DFT results

| Crystal | Theory | Remark | dTS(Nb-C), breaking bond [Å] | Forming C-H bond distance at the TS [Å] | q_Bader(ads) at the TS [e] | Zero-point energy correction to the forward activation energy [eV] |
|---|---|---|---|---|---|---|
| reaction Nb(Cp)* + H* → Nb* + CpH* on Si-terminated NbSi2(10-12) | rev-vdW-DF2 | the saddle has no imaginary mode on a rigid slab; the saddle is only one stage's, and another may be higher; the barrier may be too low, as DFT didn't follow the whole path; DFT didn't follow the whole path | 3.50 | 1.10 | -0.44 | 0.02 |